Within HSE06, the Mg4CdTe5(11-20) surface [#160] (film thickness 9.1 Å) is found to have a theoretical minimum vertical band gap of 3.036 eV.
Within evGW0@r2SCAN, a two-dimensional crystal of SbSeCl [#186] (1 layer thick) is found to have a theoretical minimum vertical band gap of 3.179 eV.